{"formula": "isolated slab with 8 metal-atom layers built from bulk P21/c Hf0.5Zr0.5O2 in the (001) orientation", "case": "Hf planes alternating with Zr planes, H2O coverage: 2 per 27 Å² cell on each face", "xc": "PBEsol on r2SCAN+rVV10 geometries", "remark": "not checked against measurements; sensitive to the arrangement of H", "magnitude of the vacuum potential step across the slab [eV]": 0.29}
{"formula": "a free-standing (110) film of 8 cation layers cut from polar orthorhombic (Pca21) ZrO2", "case": "polar axis c, with 3 × (O replaced by NH) on each face per 37 Å² cell", "xc": "r2SCAN+rVV10", "remark": "not checked against measurements; sensitive to the arrangement of H", "magnitude of the vacuum potential step across the slab [eV]": 0.45, "Δ(E_vac − E_VBM) relative to the bare film (bulk VBM, mean of the two faces) [eV]": -0.29}
{"formula": "a free-standing (100) film of 6 cation layers cut from antipolar orthorhombic (Pbca) HfO2", "case": "indexed on a 10.0 × 5.2 × 5.0 Å cell, with 2 × (O replaced by NH) on each face per 26 Å² cell", "xc": "r2SCAN on r2SCAN+rVV10 geometries", "remark": "not checked against measurements; sensitive to the arrangement of H", "magnitude of the vacuum potential step across the slab [eV]": 0.00}